PbC₄NH₅S₂ [#2] was studied in r²SCAN+rVV10, where its vibrational free energy (50 K) equals 185 meV/atom, its vibrational free energy (100 K) equals 183 meV/atom, its vibrational free energy (200 K) equals 175 meV/atom, its vibrational free energy (298 K) equals 163 meV/atom, its vibrational free energy (600 K) equals 101 meV/atom and its vibrational free energy (1000 K) equals -21 meV/atom. Within r²SCAN+U, alpha-MnNaO₂ is found to have a vibrational free energy (50 K) of 63 meV/atom, a vibrational free energy (100 K) of 61 meV/atom, a vibrational free energy (200 K) of 54 meV/atom, a vibrational free energy (298 K) of 38 meV/atom, a vibrational free energy (600 K) of -47 meV/atom and a vibrational free energy (1000 K) of -216 meV/atom. FeLa₄OS₆ [#8] was studied in r2SCAN meta-GGA, where its vibrational free energy (50 K) equals 34 meV/atom, its vibrational free energy (100 K) equals 30 meV/atom, its vibrational free energy (200 K) equals 11 meV/atom, its vibrational free energy (298 K) equals -18 meV/atom, its vibrational free energy (600 K) equals -150 meV/atom and its vibrational free energy (1000 K) equals -384 meV/atom. Cu₂F₅Ni [#63] was studied in r²SCAN+U, where its vibrational free energy (50 K) equals 43 meV/atom, its vibrational free energy (100 K) equals 40 meV/atom, its vibrational free energy (200 K) equals 25 meV/atom, its vibrational free energy (298 K) equals 1 meV/atom, its vibrational free energy (600 K) equals -114 meV/atom and its vibrational free energy (1000 K) equals -325 meV/atom. Cr₄CuGaSe₈ [#216] was studied in r2SCAN meta-GGA, where its vibrational free energy (50 K) equals 33 meV/atom, its vibrational free energy (100 K) equals 30 meV/atom, its vibrational free energy (200 K) equals 12 meV/atom, its vibrational free energy (298 K) equals -16 meV/atom, its vibrational free energy (600 K) equals -144 meV/atom and its vibrational free energy (1000 K) equals -374 meV/atom. CrGe₂La₆S₁₄ [#1] was studied in r2SCAN meta-GGA, where its vibrational free energy (50 K) equals 35 meV/atom, its vibrational free energy (100 K) equals 32 meV/atom, its vibrational free energy (200 K) equals 14 meV/atom, its vibrational free energy (298 K) equals -13 meV/atom, its vibrational free energy (600 K) equals -140 meV/atom and its vibrational free energy (1000 K) equals -368 meV/atom. Cu₃S₂Se₂V [#35] was studied in r2SCAN meta-GGA, where its vibrational free energy (50 K) equals 38 meV/atom, its vibrational free energy (100 K) equals 34 meV/atom, its vibrational free energy (200 K) equals 17 meV/atom, its vibrational free energy (298 K) equals -10 meV/atom, its vibrational free energy (600 K) equals -134 meV/atom and its vibrational free energy (1000 K) equals -358 meV/atom. Be2TeSe [P-4m2] was studied in r2SCAN meta-GGA, where its vibrational free energy (50 K) equals 55 meV/atom, its vibrational free energy (100 K) equals 53 meV/atom, its vibrational free energy (200 K) equals 40 meV/atom, its vibrational free energy (298 K) equals 19 meV/atom, its vibrational free energy (600 K) equals -83 meV/atom and its vibrational free energy (1000 K) equals -275 meV/atom. Ca5In2Sb6 [Pbam] was studied in r²SCAN+rVV10, where its vibrational free energy (50 K) equals 22 meV/atom, its vibrational free energy (100 K) equals 16 meV/atom, its vibrational free energy (200 K) equals -10 meV/atom, its vibrational free energy (298 K) equals -47 meV/atom, its vibrational free energy (600 K) equals -206 meV/atom and its vibrational free energy (1000 K) equals -476 meV/atom. Within r2SCAN meta-GGA, La₂O₇SbSc [#74] is found to have a vibrational free energy (50 K) of 61 meV/atom, a vibrational free energy (100 K) of 60 meV/atom, a vibrational free energy (200 K) of 50 meV/atom, a vibrational free energy (298 K) of 33 meV/atom, a vibrational free energy (600 K) of -58 meV/atom and a vibrational free energy (1000 K) of -234 meV/atom. Within r2SCAN meta-GGA, CsB3H8 [Cmcm] is found to have a vibrational free energy (50 K) of 193 meV/atom, a vibrational free energy (100 K) of 191 meV/atom, a vibrational free energy (200 K) of 183 meV/atom, a vibrational free energy (298 K) of 171 meV/atom, a vibrational free energy (600 K) of 114 meV/atom and a vibrational free energy (1000 K) of 0.0 meV/atom. Ca3Ge3Mo2O12 [Ia-3d] was studied in r²SCAN+U, where its vibrational free energy (50 K) equals 70 meV/atom, its vibrational free energy (100 K) equals 69 meV/atom, its vibrational free energy (200 K) equals 61 meV/atom, its vibrational free energy (298 K) equals 46 meV/atom, its vibrational free energy (600 K) equals -35 meV/atom and its vibrational free energy (1000 K) equals -198 meV/atom. Within r2SCAN meta-GGA, O₁₂RuY₆ [#148] is found to have a vibrational free energy (50 K) of 60 meV/atom, a vibrational free energy (100 K) of 59 meV/atom, a vibrational free energy (200 K) of 50 meV/atom, a vibrational free energy (298 K) of 32 meV/atom, a vibrational free energy (600 K) of -57 meV/atom and a vibrational free energy (1000 K) of -233 meV/atom. Within r2SCAN meta-GGA, AgAsNa₂ [#63] is found to have a vibrational free energy (50 K) of 23 meV/atom, a vibrational free energy (100 K) of 17 meV/atom, a vibrational free energy (200 K) of -8 meV/atom, a vibrational free energy (298 K) of -44 meV/atom, a vibrational free energy (600 K) of -199 meV/atom and a vibrational free energy (1000 K) of -464 meV/atom. Within r2SCAN meta-GGA, CsO₈S₂Tl [#147] is found to have a vibrational free energy (50 K) of 82 meV/atom, a vibrational free energy (100 K) of 79 meV/atom, a vibrational free energy (200 K) of 64 meV/atom, a vibrational free energy (298 K) of 43 meV/atom, a vibrational free energy (600 K) of -56 meV/atom and a vibrational free energy (1000 K) of -238 meV/atom. Ag2TiTeO6 [R3] was studied in r2SCAN meta-GGA, where its vibrational free energy (50 K) equals 61 meV/atom, its vibrational free energy (100 K) equals 58 meV/atom, its vibrational free energy (200 K) equals 45 meV/atom, its vibrational free energy (298 K) equals 24 meV/atom, its vibrational free energy (600 K) equals -77 meV/atom and its vibrational free energy (1000 K) equals -266 meV/atom.